DFT results

Formula	Symmetry	Case	Method	Vibrational energy ħω of P in the fixed host (lower of two modes across the path) [meV]	Vibrational energy ħω of P in the fixed host (higher of two modes across the path) [meV]
aluminum	No. 225	migration of the phosphorus interstitial, at the highest saddle for diffusion in three dimensions, P next to 4 Al	DFT (r2SCAN)	44	44